Task: estimate the r2SCAN result for MgGa3 in I4/mmm.
Answer: states at the Fermi level 0.33 per eV per atom

Task: estimate the HSE06 result for BrFeO7Te3 in No. 14.
Answer: calculated least direct gap 2.81 eV and calculated band gap with spin-orbit coupling 2.76 eV

Task: estimate the r2SCAN result for CsCl-type HgMn.
Answer: states at Fermi level with spin-orbit coupling 0.40 per eV per atom

Q: What does HSE06 give for CrFO4P in No. 2?
A: The sizes of the largest moments within atomic spheres (Cr) is 1.73 μB.